Simulation summary

Formula, Theory, Minimum adsorbate–surface C–Hf distance [angstrom], Minimum adsorbate–surface N–Hf distance [angstrom], C–H bond length in the adsorbate [angstrom], Adsorbate C–C bond length [angstrom], C–N bond length in the adsorbate [angstrom]
CH2C(CH2)N adsorbed on Hf/N-terminated HfN(100), rev-vdW-DF2, 2.44, 2.24, 1.10, 1.46, 1.35